Simulation summary

Crystal	Case	Theory	Remark	Lattice strain along c if the cell were freed [%]	Lattice strain perpendicular to c if the cell were freed [%]	Linear lattice strain per dopant density [Å³]	Calculated change in the band gap from the dopants' lattice strain alone [eV]
InGaZnO4 (R3m) with B on 25% of the Zn sites (3.1×10²¹ cm⁻³)	crystal with Ga and Zn in separate layers, periodic array of neutral dopants, at the undoped r2SCAN lattice, site symmetry m	DFT (r2SCAN)	not checked against measurements; the host is distorted throughout the cell; another form is close in energy, and other methods may prefer it	-1.385	0.405	-0.62	0.052